Simulation summary

Ca2CuO2Br2, sheet, +1.6% biaxial strain in its plane | DFT-PBEsol | lowest optical phonon at the zone centre (negative if imaginary): 53.11 cm⁻¹